{"compound": "c-BN", "system": "B(i), charge +2, spin 1/2, about C3v symmetry, nucleus: B with 4 N at 1.47 to 1.71 Å and 1 B at 1.72 Å, 1.72 Å from the atom with the most spin, mean of 3 alike", "method": "hybrid DFT (HSE06)", "remark": "this charge is never the stable one; in a test radical the isotropic part was over 25% off the all-electron value", "isotropic hyperfine parameter a for ¹¹B [MHz]": -6.16, "A_dip(¹¹B) (A∥ = A_iso + 2A_dip) [MHz]": 3.88}